First-principles data

Ba2LaMg (P4mm)
functional: r²SCAN
colour CIELAB (L*): 80
colour CIELAB (a*): -2
colour CIELAB (b*): 3
colour CIELAB (C*): 3

Al5In (C2/m)
functional: r²SCAN
colour CIELAB (L*): 96
colour CIELAB (a*): 0.00
colour CIELAB (b*): 0.00
colour CIELAB (C*): 1

CuMg2Ca2 (Ibam)
functional: r²SCAN
colour CIELAB (L*): 91
colour CIELAB (a*): 0.00
colour CIELAB (b*): 4
colour CIELAB (C*): 4

InPd3Ca2 (R-3m)
functional: r²SCAN
colour CIELAB (L*): 81
colour CIELAB (a*): 9
colour CIELAB (b*): 6
colour CIELAB (C*): 10

SnIn (Cmmm)
functional: r²SCAN
colour CIELAB (L*): 94
colour CIELAB (a*): -1
colour CIELAB (b*): -1
colour CIELAB (C*): 2

Ba2Ag3ZnSb4 (P-4m2)
functional: r2SCAN+rVV10
colour CIELAB (L*): 72
colour CIELAB (a*): -1
colour CIELAB (b*): -8
colour CIELAB (C*): 8

PtAsS (Pca21)
functional: r²SCAN
colour CIELAB (L*): 69
colour CIELAB (a*): -5
colour CIELAB (b*): -5
colour CIELAB (C*): 7

Cu2CaBaP2 (P-3m1)
functional: r²SCAN
colour CIELAB (L*): 69
colour CIELAB (a*): -3
colour CIELAB (b*): -3
colour CIELAB (C*): 4

AuIrCa6 (P-31c)
functional: r²SCAN
colour CIELAB (L*): 81
colour CIELAB (a*): 1
colour CIELAB (b*): 6
colour CIELAB (C*): 6

Mg3Cu2 (P-3m1)
functional: r²SCAN
colour CIELAB (L*): 87
colour CIELAB (a*): 0.00
colour CIELAB (b*): 2
colour CIELAB (C*): 2

CaHfRu6B4 (Pmmm)
functional: r²SCAN
colour CIELAB (L*): 73
colour CIELAB (a*): 7
colour CIELAB (b*): 1
colour CIELAB (C*): 7

YBa2Se3 (C2/m)
functional: r2SCAN+rVV10
colour CIELAB (L*): 37
colour CIELAB (a*): -5
colour CIELAB (b*): -14
colour CIELAB (C*): 14